{"compound": "trigonal In3P2Sb", "space_group": "P3m1, No. 156", "method": "r2SCAN", "calculated density [g/cm³]": 5.085, "mean nearest-neighbour distance [angstrom]": 2.600, "a-axis length [angstrom]": 4.325, "c-axis length [angstrom]": 10.65, "average nearest-neighbor distance at the 4-coordinate Sb site [angstrom]": 2.766}
{"compound": "rhombohedral Sn2PbSrO6", "space_group": "R3, No. 146", "method": "r2SCAN", "remark": "doubtful: two programs disagree under PBEsol", "calculated density [g/cm³]": 6.891}
{"compound": "trigonal In2Mn3VC2", "space_group": "P3m1, No. 156", "method": "r2SCAN", "calculated density [g/cm³]": 7.417, "mean nearest-neighbour distance [angstrom]": 2.232, "a-axis length [angstrom]": 3.031, "c-axis length [angstrom]": 13.21, "average nearest-neighbor distance at the 12-coordinate In site [angstrom]": 2.960}
{"compound": "K2HfRuO6", "space_group": "Fm-3m", "method": "r2SCAN", "calculated density [g/cm³]": 5.939, "mean nearest-neighbour distance [angstrom]": 2.112, "a-axis length [angstrom]": 7.976, "average nearest-neighbor distance at the 6-coordinate Hf site [angstrom]": 2.073}